First-principles data

trigonal Hf$_3$S$_5$Te (P3m1, No. 156), As incorporated on the S sublattice (site 3 of 5), 1/20 substitution by r2SCAN -> electronic DOS in a window of about ±0.4 eV centered on the Fermi energy 0.175 states/eV per atom
rhombohedral ordered Sn$_{0.375}$Ge$_{0.375}$Si$_{0.25}$ (R3m, No. 160) by r2SCAN -> electronic DOS in a window of about ±0.4 eV centered on the Fermi energy 0.135 states/eV per atom
tetragonal Hf$_2$NbAl intermetallic (P4/mmm, No. 123), neutral Hf-site vacancy, 32-atom supercell by PBEsol -> electronic DOS in a window of about ±0.4 eV centered on the Fermi energy 0.977 states/eV per atom
cubic ZrIr$_7$ intermetallic (Fm$\bar{3}$m, No. 225), neutral Ir-site vacancy (next to 12 Ir), 32-atom supercell by PBEsol -> electronic DOS in a window of about ±0.4 eV centered on the Fermi energy 0.741 states/eV per atom
tetragonal Y$_2$NiAl$_4$Si$_2$ (yttrium nickel aluminum silicide) (I4/mmm, No. 139), neutral Ni on the Si site, 36-atom supercell by r2SCAN -> electronic DOS in a window of about ±0.4 eV centered on the Fermi energy 0.327 states/eV per atom
AuAg4Al (Cmmm) by HSEsol -> electronic DOS in a window of about ±0.4 eV centered on the Fermi energy 0.253 states/eV per atom
Ti3Te2 (I4/mmm), neutral Te vacancy, 45-atom cell by LDA -> electronic DOS in a window of about ±0.4 eV centered on the Fermi energy 0.943 states/eV per atom
orthorhombic La$_2$YIrO$_7$ (lanthanum yttrium iridium oxide) (Ama2, No. 40) by r2SCAN+rVV10 -> electronic DOS in a window of about ±0.4 eV centered on the Fermi energy 0.222 states/eV per atom, spin polarisation of the electronic states near the Fermi level -71.75 %, largest local magnetic moment (spin contribution) 0.972 μ_B
orthorhombic Sr$_2$IrPt$_3$Al$_4$ intermetallic (C222, No. 21), Zn incorporated on the Pt sublattice (4-fold site), 1/9 substitution by PBEsol -> electronic DOS in a window of about ±0.4 eV centered on the Fermi energy 0.506 states/eV per atom
rhombohedral Ba$_3$Au$_4$ intermetallic (R$\bar{3}$, No. 148), Pt incorporated on the Au sublattice (site 1 of 3), 1/16 substitution by PBEsol -> electronic DOS in a window of about ±0.4 eV centered on the Fermi energy 0.500 states/eV per atom
Sr2MgCu3As4 (P-4m2), Al substituting for As (site 2 of 3), 1 in 16 by PBEsol -> electronic DOS in a window of about ±0.4 eV centered on the Fermi energy 0.189 states/eV per atom
famatinite-type Cu$_3$AsSe$_4$, vanadium incorporated on the Cu sublattice (site 2 of 2), with 16.7% vanadium by LDA (VWN) -> electronic DOS in a window of about ±0.4 eV centered on the Fermi energy 0.353 states/eV per atom
hexagonal Al$_3$N$_2$As (P6$_3$mc, No. 186) by rev-vdW-DF2 -> electronic DOS in a window of about ±0.4 eV centered on the Fermi energy 0.117 states/eV per atom
tetragonal Fe$_2$TlSe$_2$ (iron thallium selenide) (I4/mmm, No. 139), Zn incorporated on the Fe sublattice, 1/10 substitution by WC (remark: doubtful: the cells may differ in a second way, such as a distortion that only some of them made, so their differences needn't come from the stated change) -> electronic DOS in a window of about ±0.4 eV centered on the Fermi energy 0.489 states/eV per atom, spin polarisation of the electronic states near the Fermi level -58.50 %
rhombohedral SrIr$_2$Zn intermetallic (R$\bar{3}$m, No. 166), Ni incorporated on the Ir sublattice, 1/16 substitution by r2SCAN -> electronic DOS in a window of about ±0.4 eV centered on the Fermi energy 0.618 states/eV per atom
triclinic Rh$_3$CoNi$_3$Al$_7$ intermetallic (P1, No. 1), neutral Ni-site vacancy (next to 8 Al, 2 Co and 4 Rh), 28-atom supercell by OFR2 -> electronic DOS in a window of about ±0.4 eV centered on the Fermi energy 0.454 states/eV per atom
triclinic NbNi$_2$Te$_2$Se (P$\bar{1}$, No. 2), neutral Ni on the Se site, 36-atom supercell by r2SCAN+rVV10 -> electronic DOS in a window of about ±0.4 eV centered on the Fermi energy 0.626 states/eV per atom
monoclinic TaMoS$_3$Se (Cm, No. 8) by optB88-vdW -> electronic DOS in a window of about ±0.4 eV centered on the Fermi energy 0.516 states/eV per atom
rhombohedral Ti$_2$Nb$_2$C$_3$N (R$\bar{3}$m, No. 166) by PBEsol -> electronic DOS in a window of about ±0.4 eV centered on the Fermi energy 0.342 states/eV per atom
monoclinic ordered Tl$_8$Al$_{0.5}$Ga$_{0.5}$ (C2/m, No. 12) by LDA -> electronic DOS in a window of about ±0.4 eV centered on the Fermi energy 0.438 states/eV per atom
tetragonal CdAg$_{11}$Al$_{20}$ intermetallic (I$\bar{4}$m2, No. 119) by vdW-DF-cx -> electronic DOS in a window of about ±0.4 eV centered on the Fermi energy 0.368 states/eV per atom
hcp In (P63/mmc) by HSE06 -> electronic DOS in a window of about ±0.4 eV centered on the Fermi energy 0.411 states/eV per atom
trigonal Nb$_3$Si$_5$C$_8$ (P3m1, No. 156), Sb incorporated on the Si sublattice (site 5 of 5), with 6.67% antimony by HSE06 -> electronic DOS in a window of about ±0.4 eV centered on the Fermi energy 0.263 states/eV per atom
CaCuPtGe2 (I-4m2) by HSE06 -> electronic DOS in a window of about ±0.4 eV centered on the Fermi energy 0.362 states/eV per atom